HSE06 run on rhombohedral Ag24(AsO4)7(PO4) (R3) finished: volume per atom = 14.8 Å3/atom